Calculated properties

Calculations on a Gd atom occupying a La lattice site (GdLa) in GeLa2Zn in Fm-3m (1/16 substitution) with r2SCAN yield an energy of substitution of 0.2 eV.

Calculations on Pd6SnTe2 in I4mm with r2SCAN yield a formation energy per atom of -0.4 eV/atom.

With HSE06, we obtain for Pb substituting for Ti in TiB in Pnma (6.25% Pb) a near-Fermi-level density of states (DOS, window half-width ≈ 0.4 eV) of 0.311 states/eV per atom.

Calculations on Cl4In2RbTl in P2/m with r2SCAN yield a GH of 6.09 GPa, a Young's modulus E in the Hill approximation of 16.66 GPa, an ω_max(Γ) of the simulation cell of 149.2 cm⁻¹, a ν (Hill average) of 0.367, an isotropic aggregate VP of 2.661 km s⁻¹ and a polycrystalline transverse sound velocity of 1.222 km s⁻¹.

With PBEsol, we obtain for CaCu4Ni in P-6m2 a near-Fermi-level density of states (DOS, window half-width ≈ 0.4 eV) of 0.383 states/eV per atom, a GH of 55.69 GPa, a Young's modulus E in the Hill approximation of 144.0 GPa, an elastic tensor component C11 of 174.4 GPa, an elastic tensor component C12 of 73.95 GPa and an elastic tensor component C13 of 81.62 GPa.

With PBEsol, we obtain for a CaP2Pd4(001) slab in P4_2/mnm (film thickness 5.5 Å) (remark: doubtful) a near-Fermi-level density of states (DOS, window half-width ≈ 0.2 eV) of 0.747 states/eV per atom.

With PBEsol, we obtain for the (11-20) surface of FrRuF6 in R-3m (8.1 Å film) a magnetization M of 0.4 μ_B/atom.

With MACE-MPA-0 (machine-learned potential), we obtain for HgSe2Te2Zn3 in Amm2 a B0 of 45 GPa.

With HSE06, we obtain for Pb2SSe2Sn in Imm2 a volume of 28 Å³/atom.

With MACE-MPA-0 (machine-learned potential), we obtain for a LaMgRu(10-10) slab in P-62m (film thickness 18.8 Å) a surface energy of 0.9 J/m2.

Calculations on AlMoV2 in P4_2/mmc with r²SCAN+rVV10 yield a near-Fermi-level density of states (DOS, window half-width ≈ 0.4 eV) of 1.126 states/eV per atom.

Calculations on a Ge atom occupying an Al lattice site (GeAl) in AlAu4MgZn2 in R-3m (1/4 substitution) with HSE06 (remark: doubtful: it includes the strain energy of another functional's geometry) yield an energy of substitution of 1.4 eV.

Calculations on the (010) surface of Hf2ZnSi in P21/m (9.2 Å film) with BEEF-vdW yield a vacuum work function of 4.2 eV.

Calculations on Cd4ZnS3Se2 in Cm with HSE06 yield a calculated Eg (direct) of 1.815 eV.

With PET-MAD-S 1.6+D3(BJ) (machine-learned potential), we obtain for MoS3SeW in Pmc2_1 a formation energy per atom of -1.0 eV/atom.

With vdW-DF-cx, we obtain for a Ta atom occupying a Ni lattice site (TaNi) (site 1 of 2) in α-MoNiO4 (1/4 substitution) (remark: doubtful: it includes the strain energy of another functional's geometry) an energy of substitution of -4.2 eV.

Calculations on a 2D form of BiSiTe3 with HSE06 yield a calculated max. energy gap near EF of 2.004 eV and a calculated energy separation between the highest filled and lowest empty states of 2.004 eV.

With r²SCAN+SOC, we obtain for WCu4Al3 in P4/mmm a near-Fermi-level density of states (DOS, window half-width ≈ 0.2 eV) of 0.223 states/eV per atom.

With LDA, we obtain for a S atom occupying a Br lattice site (SBr) in BrCsO3 in R3m (1/9 substitution) a net spin magnetization integrated over the cell of 1 μ_B and a largest on-site spin moment of 0.439 μ_B.

Calculations on FeS6Ta2 in C2/m with rVV10 yield a near-Fermi-level density of states (DOS, window half-width ≈ 0.2 eV) of 0.326 states/eV per atom, a spin polarisation in the vicinity of the Fermi level of -54.17 % and a largest on-site spin moment of 2.126 μ_B.

With optB88-vdW, we obtain for a PdTa2(100) slab in Fmmm (film thickness 12.7 Å) (remark: doubtful: it includes the strain energy of another functional's geometry) a surface energy of 2.7 J/m2.

Calculations on PrTlTe2 in R-3m with HISS yield a largest on-site spin moment of 2.219 μ_B.

With TASK, we obtain for the (101) surface of Ti3FeIr2 in P4/mmm (5.6 Å film) (remark: doubtful) a near-Fermi-level density of states (DOS, window half-width ≈ 0.2 eV) of 0.489 states/eV per atom.

Calculations on an As atom occupying a Te lattice site (AsTe) (site 1 of 3) in Cd2Hg2STe3 in Pmm2 (1/12 substitution) with PBEsol yield an energy of substitution of 1.0 eV.